Simulation summary

formula  system  functional  remark  result
CH₂CH(a) → CH₂(a) + CH(a) at the Si-terminated TaSi₂(101̄2) surface  -  harmonic transition-state theory on RPBE//rev-vdW-DF2  the surface itself rearranges  log10 of the backward rate constant in s⁻¹ (300 °C, per site at unit coverages) 4.6
the reaction Al(C2H5)3Cl* + TaCl4* → Al(C2H5)2Cl* + Ta(C2H5)Cl4* on Al-terminated Al3Ta(110)  -  harmonic transition-state theory on optB88-vdW//rev-vdW-DF2  the same calculation in rev-vdW-DF2 missed its lab check on barriers; the surface itself rearranges  log10 of the backward rate constant in s⁻¹ (300 °C, per site at unit coverages) 1.8
Mo(CO)₅(a) → Mo(CO)₄(a) + CO(a) at the Si-terminated Mo₃Si(110) surface  -  harmonic transition-state theory on RPBE//rev-vdW-DF2  the saddle is mainly another motion than the bond's breaking  log10 of the backward rate constant in s⁻¹ (300 °C, per site at unit coverages) 0.7
surface reaction SiH₃I* → SiH₂I* + H* on the Ni-terminated δ-Ni₂Si(100) surface (axes b < a < c)  -  harmonic transition-state theory on r²SCAN+rVV10//rev-vdW-DF2  the same calculation in rev-vdW-DF2 missed its lab check on barriers; a pose with a barely broken bond is lower; it probably has a faster way to split  log10 of the backward rate constant in s⁻¹ (300 °C, per site at unit coverages) 9.6
the reaction SiI3OC(CH3)(CHC(CH3)(O))* → acac* + SiI3* on Si-terminated PtSi(011) (axes b < a < c)  acac: acetylacetonate  harmonic transition-state theory on rev-vdW-DF2  this method missed its lab check on barriers; a pose with a barely broken bond is lower; only an estimate, as no saddle converged  log10 of the backward rate constant in s⁻¹ (300 °C, per site at unit coverages) 0.1
Zn(C₂H₅)Cl* → Zn(C₂H₅)* + Cl* on W(110)  -  harmonic transition-state theory on rev-vdW-DF2  this method missed its lab check on barriers; no saddle, as the path falls straight to the products; a reactant or product has no intact minimum  log10 of the backward rate constant in s⁻¹ (300 °C, per site at unit coverages) 3.5
reaction Mo((CH3)3CN)2(HN(CH3)2)(N(CH3)2)(NH)* → Mo((CH3)3CN)2(N(CH3)2)(NH)* + HN(CH3)2* on Mo/N-terminated β-Mo2N(001)  -  harmonic transition-state theory on rev-vdW-DF2  this method missed its lab check on barriers; the program warned about an electronic state  log10 of the backward rate constant in s⁻¹ (300 °C, per site at unit coverages) -3.8
reaction AlH(acac)* → Al(acac)* + H* on Al/Ir-terminated IrAl(110)  acac: acetylacetonate  harmonic transition-state theory on rev-vdW-DF2  this method missed its lab check on barriers  log10 of the backward rate constant in s⁻¹ (300 °C, per site at unit coverages) 11.2
the reaction Ru(tmm)(CO)3* → Ru(CH2C(CH)CH2)(CO)3* + H* on Ru/Si-terminated CsCl-type RuSi(110)  tmm: trimethylenemethane  harmonic transition-state theory on RPBE//rev-vdW-DF2  the barrier may be too low, as DFT didn't follow the whole path  log10 of the backward rate constant in s⁻¹ (300 °C, per site at unit coverages) 2.9; log10 of the reaction probability per collision from the gas (300 °C) -18.0
*AlClI₃ → *AlClI₂ + *I on the Al/Rh-terminated RhAl(110) facet  -  harmonic transition-state theory on optB88-vdW//rev-vdW-DF2  the same calculation in rev-vdW-DF2 missed its lab check on barriers; a pose with a barely broken bond is lower; the saddle is mainly another motion than the bond's breaking; further bonds break past the saddle  log10 of the backward rate constant in s⁻¹ (300 °C, per site at unit coverages) 4.9
the reaction Ru(Me-amd)2(CO)* → Ru(Me-amd)(CO)* + Me-amd* on Ru(10-11)  Me-amd: N,N'-dimethylacetamidinate  harmonic transition-state theory on r²SCAN+rVV10//rev-vdW-DF2  the same calculation in rev-vdW-DF2 missed its lab check on barriers; close to its periodic image, so may depend on the cell's size  log10 of the backward rate constant in s⁻¹ (300 °C, per site at unit coverages) 2.5
the reaction MoCl5* → MoCl4* + Cl* on Mo(110) precovered with 10.7 O per nm²  1.12 nm² cell  harmonic transition-state theory on optB88-vdW//rev-vdW-DF2  the same calculation in rev-vdW-DF2 missed its lab check on clean surfaces' barriers; it may split as it lands; a ligand has nearly left the adsorbed molecule; the layer has a lower arrangement that the search missed; the layer rearranges into a higher form than its reference, and a lower one may exist; further bonds break past the saddle  log10 of the backward rate constant in s⁻¹ (300 °C, per site at unit coverages) -5.0
the reaction SiFN(CH3)2* → SiN(CH3)2* + F* on Si-terminated tetragonal MoSi2(112)  -  harmonic transition-state theory on r²SCAN+rVV10//rev-vdW-DF2  the same calculation in rev-vdW-DF2 missed its lab check on barriers  log10 of the backward rate constant in s⁻¹ (300 °C, per site at unit coverages) 4.5
reaction of adsorbed HCl with adsorbed O to give adsorbed OH and adsorbed Cl on the (110) surface of CoSi₂ terminated by both Co and Si  -  harmonic transition-state theory on optB88-vdW//rev-vdW-DF2  the same calculation in rev-vdW-DF2 missed its lab check on barriers  log10 of the backward rate constant in s⁻¹ (300 °C, per site at unit coverages) 10.6
Langmuir–Hinshelwood step Br* + Si₃H₈* → SiH₃SiH₂SiH₂* + HBr* over silicon-terminated C49-TiSi₂(021) (a < c < b cell)  -  harmonic transition-state theory on optB88-vdW//rev-vdW-DF2  the same calculation in rev-vdW-DF2 missed its lab check on barriers  log10 of the backward rate constant in s⁻¹ (300 °C, per site at unit coverages) 10.9
dissociation of SiI₃N(C(CH₃)(NCH(CH₃)₂))(CH(CH₃)₂)* into SiI₂N(C(CH₃)(NCH(CH₃)₂))(CH(CH₃)₂)* and I* on the Si-terminated NiSi₂(111) surface  -  harmonic transition-state theory on optB88-vdW//rev-vdW-DF2  the same calculation in rev-vdW-DF2 missed its lab check on barriers; the barrier may be too low, as DFT didn't follow the whole path  log10 of the backward rate constant in s⁻¹ (300 °C, per site at unit coverages) -1.7; log10 of the reaction probability per collision from the gas (300 °C) -2.9
the reaction SiCl2F2* → SiClF2* + Cl* on Si-terminated tetragonal WSi2(112)  -  harmonic transition-state theory on RPBE//rev-vdW-DF2  the saddle is mainly another motion than the bond's breaking  log10 of the backward rate constant in s⁻¹ (300 °C, per site at unit coverages) -4.9; log10 of the reaction probability per collision from the gas (300 °C) -11.7
Al(acac)Cl* dissociation to AlCl* and acac* on Al/Co-terminated CoAl(110)  acac: acetylacetonate  harmonic transition-state theory on rev-vdW-DF2  this method missed its lab check on barriers; DFT didn't follow the whole path  log10 of the backward rate constant in s⁻¹ (300 °C, per site at unit coverages) 10.5
the reaction Rh(EtCp)(CO)2* → Rh(cyclo[C(CHCH3)CHCHCHCH])(CO)2* + H* on Rh(111)  -  harmonic transition-state theory on RPBE//rev-vdW-DF2  a ligand is bound by another atom than usual; it probably has a faster way to split  log10 of the backward rate constant in s⁻¹ (300 °C, per site at unit coverages) 7.4
surface reaction IrCl₃(ads) + BH₂(ads) → IrCl₂(ads) + BH₂Cl(ads) on Ir(111)  -  harmonic transition-state theory on optB88-vdW//rev-vdW-DF2  the same calculation in rev-vdW-DF2 missed its lab check on barriers; a bond is so stretched that an adsorbate may be little more than its pieces; only an estimate, as no saddle converged; further bonds break past the saddle  log10 of the backward rate constant in s⁻¹ (300 °C, per site at unit coverages) 6.7
TiF₄* + AlH₃* -> AlH₃F* + TiF₃* on γ-TiAl(110) with Al termination  -  harmonic transition-state theory on rev-vdW-DF2  this method missed its lab check on barriers; a bond is so stretched that an adsorbate may be little more than its pieces  log10 of the backward rate constant in s⁻¹ (300 °C, per site at unit coverages) 9.3
*SiH₃Br → *SiH₂Br + *H on NbSi₂(101̄2) (Si-terminated)  -  harmonic transition-state theory on rev-vdW-DF2  this method missed its lab check on barriers; it probably has a faster way to split  log10 of the backward rate constant in s⁻¹ (300 °C, per site at unit coverages) 8.2; log10 of the reaction probability per collision from the gas (300 °C) 0.0
surface reaction CuI* + B* = Cu* + BI* on the (111) facet of Cu  -  harmonic transition-state theory on optB88-vdW//rev-vdW-DF2  the same calculation in rev-vdW-DF2 missed its lab check on barriers; the saddle is only one stage's, and another may be higher; DFT didn't follow the whole path  log10 of the backward rate constant in s⁻¹ (300 °C, per site at unit coverages) 10.3
the reaction CH2CHCH2* → CH2CHCH* + H* on Co/Si-terminated CoSi(100) precovered with 13.7 Si per nm²  1.17 nm² cell  harmonic transition-state theory on r²SCAN+rVV10//rev-vdW-DF2  the same calculation in rev-vdW-DF2 missed its lab check on clean surfaces' barriers; the surface itself rearranges; the barrier may be far too high, as the path may not begin at the reactant's lowest pose; the slab's lower magnetic state isn't used  log10 of the backward rate constant in s⁻¹ (300 °C, per site at unit coverages) -1.6
elementary step SiF₃I* → SiF₂I* + F* on the Si-terminated (011) surface of IrSi (axes b < a < c)  -  harmonic transition-state theory on RPBE//rev-vdW-DF2  the path may rise further; only an estimate, as no saddle converged; further bonds break past the saddle  log10 of the backward rate constant in s⁻¹ (300 °C, per site at unit coverages) -5.2; log10 of the reaction probability per collision from the gas (300 °C) -12.3
step in which adsorbed Al(CH₃)₃F and adsorbed TiF₃ react to give adsorbed Al(CH₃)₂F and adsorbed Ti(CH₃)F₃ on Al-terminated Al₃Ti(110)  -  harmonic transition-state theory on r²SCAN+rVV10//rev-vdW-DF2  the same calculation in rev-vdW-DF2 missed its lab check on barriers  log10 of the backward rate constant in s⁻¹ (300 °C, per site at unit coverages) 1.9
reaction Sc(CH3CH(CH2)CH3)Cp2* + H* → ScCp2* + CH3CH(CH3)CH3* on Al/Sc-terminated Al3Sc(111)  -  harmonic transition-state theory on r²SCAN+rVV10//rev-vdW-DF2  the same calculation in rev-vdW-DF2 missed its lab check on barriers  log10 of the backward rate constant in s⁻¹ (300 °C, per site at unit coverages) -3.7
elementary step *HCHO → *HCO + *H over Sc/Si-terminated ScSi(010) (lattice parameters ordered c < a < b)  -  harmonic transition-state theory on optB88-vdW//rev-vdW-DF2  the same calculation in rev-vdW-DF2 missed its lab check on barriers; the program warned about an electronic state  log10 of the backward rate constant in s⁻¹ (300 °C, per site at unit coverages) 6.0